Calculated properties

| compound | symmetry | method | remark | magnetization M [μB/atom] |
|---|---|---|---|---|
| cadmium phosphide (CdP₄) | P2₁/c | r²SCAN+rVV10 | - | 0.0 |
| HfGe₂O₆ | C2/c | HSE06 | - | 0.0 |
| Zr₇TiO₈Se₈ | R3 | r²SCANh | - | 0.0 |
| lead titanium oxide (PbTi₂O₅) | Pmmn | r²SCAN | - | 0.0 |
| intermetallic Lu₃Rh₂Cd | P4/mmm | r²SCAN+rVV10 | - | 0.0 |
| CaY2S2F4 | I4/mmm | r²SCAN | - | 0.0 |
| La3Pd2Cu3 | Cmcm | r²SCAN | - | 0.0 |
| NaSbSe₂ | R3̄m | r²SCAN | - | 0.0 |
| NdBi | Fm-3m | r²SCAN+rVV10 | 4f moments left out | 0.0 |
| Ti6AuGa | Pm-3 | r²SCAN | the magnetic order is undecided | 0.0 |
| BaTiN2 | P4/nmm | r²SCAN | - | 0.0 |
| intermetallic TaPd₃Pt₄ | I4/mmm | r²SCAN | - | 0.0 |
| MgZn₇Si₈Sb₄As₁₂ | P1 | r²SCANh | - | 0.0 |
| lanthanum iridium germanide (LaIr₂Ge₂) | P4/nmm | r²SCAN | - | 0.0 |
| potassium lutetium oxide (KLuO₂) | R3̄m | r²SCAN | - | 0.0 |
| iron tantalum sulfide (FeTa₃S₆) | P6₃22 | r²SCAN | - | 0.0 |
| La2AuSb4 | P-4m2 | r²SCAN+rVV10 | - | 0.0 |
| tantalum cobalt germanide (TaCoGe) | Pnma | r²SCAN | - | 0.0 |
| CaMg₂₈Cd₂ZnO₃₂ | I4/mmm | r²SCANh | - | 0.0 |
| Sr₂Fe₂OSe₂F₂ | I4/mmm | r²SCAN | - | 0.0 |
| Na₂GeSe₃ | P2₁/c | r²SCAN+rVV10 | - | 0.0 |
| intermetallic LaMg₃Ru | Pnma | r²SCAN | - | 0.0 |
| copper cadmium gallium sulfide (CuCdGaS₃) | P4̄ | r²SCAN | - | 0.0 |
| Na₆TlSr₁₈Ru₅O₃₆ | P3̄ | r²SCAN | the magnetic order is undecided | 0.1 |
| lutetium germanide (Lu₅Ge₃) | P6₃/mcm | r²SCAN | - | 0.0 |
| intermetallic Gd₂GaSn | Amm2 | r²SCAN | the magnetic order is undecided | 3.8 |
| cesium bismuth chloride (CsBiCl₄) | C2/c | r²SCAN+rVV10 | - | 0.0 |
| half-Heusler ScAuSn | F-43m | r²SCAN+rVV10 | - | 0.0 |
| alpha-BaZr(PO₄)₂ | - | r²SCAN | - | 0.0 |
| cristobalite-type BAsO₄ | - | HSE06 | - | 0.0 |
| zirconium cobalt boride (ZrCo₃B₂) | P6/mmm | r²SCAN | - | 0.0 |
| potassium sodium copper oxide (KNa₂CuO₂) | I4mm | r²SCAN | - | 0.0 |